According to r2SCAN meta-GGA, SnGeSi4C4 [#8] (under biaxial strain of -3.6% in the (010) plane, other dimensions fixed) (remark: doubtful) has a total energy per atom referenced to zero strain of 49.55 meV/atom.
At the GGA-PBEsol level, the Ni-Ag-In compound Ni5AgIn9 [#157] (under biaxial strain of +2% in the (0001) plane, other dimensions fixed) (remark: doubtful) shows a total energy per atom referenced to zero strain of 10.32 meV/atom.
According to PET-MAD-S 1.6 (machine-learned potential), the Mg-Sn compound Mg7Sn [#225] (ε_biax = +2% in the (001) plane) has a total energy per atom referenced to zero strain of 2.814 meV/atom and a half-trace of the in-plane stress tensor (compression negative) of 0.915 GPa.
According to PET-OMat-S (machine-learned potential), D019 Co3W [#194] (under biaxial strain of +2.4% in the (0001) plane, other dimensions fixed) has a total energy per atom referenced to zero strain of 24.11 meV/atom and a half-trace of the in-plane stress tensor (compression negative) of 13.50 GPa.
According to GAM, ordered SnS0.2Te0.8 [#166] (ε_biax = +2% in the (10-10) plane) has a total energy per atom referenced to zero strain of -3.106 meV/atom and a half-trace of the in-plane stress tensor (compression negative) of 0.775 GPa.
According to MEAM (force field), the Fe-Co-Mn compound FeCoMn [#62] (-1% strain applied along the [010] axis) has a total energy per atom referenced to zero strain of 0.740 meV/atom and an axial stress under uniaxial loading (tensile positive) of -2.060 GPa.
According to r2SCAN meta-GGA, the In-Sn compound In2Sn7 [#162] (under biaxial strain of +1% in the (0001) plane, other dimensions fixed) (remark: doubtful) has a total energy per atom referenced to zero strain of 2.284 meV/atom.
At the r2SCAN meta-GGA level, RbBrCl2 [#166] (ε_biax = +1% in the (0001) plane) shows a total energy per atom referenced to zero strain of 0.343 meV/atom and a half-trace of the in-plane stress tensor (compression negative) of 0.306 GPa.